Simulation summary

## Ba3Pb(SO4)4 [Pm, monoclinic]
r2SCAN shifted to the HSE06 gap with spin–orbit coupling results
onset of direct absorption at 1 per μm: 5.65 eV
calculated onset above band gap: 0.05 eV
onset of direct absorption at 10 per μm: 5.67 eV
direct absorption at 589 nm: 0.00 per μm
efficiency of an ideal solar cell 0.5 μm thick by direct absorption: 0.0 %

## Ni9Sn2Te [P4/mmm]
r2SCAN results
mean Bader basin volume (Ni): 11.6 Å³
mean Bader basin volume (Sn): 14.9 Å³
mean Bader basin volume (Te): 17.5 Å³

## La2Pd5Pt5 [Pmmm, orthorhombic]
r2SCAN results
resistivity times mean free path along worst axis: 18.3 ×10⁻¹⁶ Ω m²

## Tm(NO3)3 [P21/c]
r2SCAN+rVV10 results
electron mass (along b): 2.6 m_e
electron mass (along c): 3.2 m_e
electron mass (normal to the bc plane): 35 m_e

## Li2PaIrO6 [R-3]
r2SCAN results
electron mass (in the ab plane): 6.3 m_e
electron mass (along c): 7.0 m_e

## CsNaThO3 [P21/m, monoclinic]
r2SCAN results
distance to the next valence band: 0.08 eV

## Ba5SnBi2 [Pnma, orthorhombic]
r2SCAN+rVV10 results
volume: 43.8 Å³/atom

## HfRhPd2 [P4/mmm, tetragonal]
r2SCAN results
permittivity at 633 nm (ε1): 22
permittivity at 633 nm (ε2): 20